DFT results

- RbBS2 in R-3c, (10-11) surface, 11.2 Å film: r²SCAN surface energy per unit area 0.2 J m-2
- (010)-oriented Mo4NbW surface in Cmm2, #35, 4.5 Å thick film: MACE-MPA-0 (machine-learned potential) surface energy per unit area 2.5 J m-2
- (10-10)-oriented InLa6Sn2 surface in P-62m, #189, 7.5 Å thick film: r²SCAN surface energy per unit area 0.9 J m-2
- (110)-oriented Pb2Se3Tl2 surface in C2/m, #12, 8.2 Å thick film: HSE06 surface energy per unit area 0.2 J m-2
- (110)-oriented Pd4Te surface in P-42_1c, #114, 7.6 Å thick film: MACE-MPA-0 (machine-learned potential) surface energy per unit area 1.0 J m-2
- Cd2ZnS2Te in Imm2, (010) surface, 6.3 Å film: r2SCAN+D4+SOC (remark: doubtful: it includes the strain energy of another functional's geometry) surface energy per unit area 0.5 J m-2
- YNi4Ga2Al in R-3m, (11-20) surface, 10.0 Å film: PET-OMat-S (machine-learned potential) surface energy per unit area 1.5 J m-2
- Hf2WTiO8 in Imm2, (100) surface, 10.0 Å film: r²SCAN (remark: doubtful) surface energy per unit area 1.2 J m-2
- LuFe4Ge2 in P42/mnm, (100) surface, 3.5 Å film: r²SCAN (remark: doubtful: it includes the strain energy of another functional's geometry) surface energy per unit area 1.7 J m-2
- (001)-oriented AlSbTe3 surface in P-1, #2, 21.5 Å thick film: r²SCAN surface energy per unit area 0.0 J m-2
- (100)-oriented FeRu2V5 surface in I4/mmm, #139, 8.3 Å thick film: SevenNet-0 (machine-learned potential) surface energy per unit area 2.4 J m-2
- (11-20)-oriented LaSe5Y4 surface in R-3m, #166, 4.0 Å thick film: PBEsol surface energy per unit area 1.0 J m-2